DFT results

| crystal | symmetry | theory | relative change in magnetic moment per unit volumetric strain, (dM/M)/(dV/V) | bulk modulus of elasticity [GPa] |
|---|---|---|---|---|
| Zr3CoN | Cmcm | r²SCAN | 2.70 | 159 |